Simulation summary

crystal & symmetry & system & functional & V/N [Å^3/atom] \\
\hline
CsTe2Ti & R-3m, no. 166 & spin polarization neglected & DFT (r2SCAN) & 32.8 \\
MoPtSi & Pnma, no. 62 & - & DFT (r2SCAN) & 14.4 \\
LaHfN2F & I4/mcm & - & hybrid DFT (HSE06) & 14.4 \\
Br6Cs2Tc & Fm-3m, no. 225 & - & DFT (r2SCAN) & 35.4 \\
WFe4Al3 & I4/mmm & - & DFT (r2SCAN) & 11.9 \\
AlGe2NaO6 & R3, no. 146 & - & DFT (r2SCAN) & 9.5 \\
Zr2Hg & I4/mmm & - & DFT (r2SCAN) & 22.4 \\
NaLuTe2 & P-3m1 & - & r2SCAN+rVV10 & 30.2 \\